Be2Cu (Fd-3m): calculated and measured properties

Lattice constant a. Calculations give 6.005 Å with DFT (PBE) and 5.962 Å with DFT (r2SCAN). Experiment gives 5.95 Å (Cu2Mg type (C15)), 5.952 Å (cubic) and 5.94 Å (C15 (Cu2Mg type)).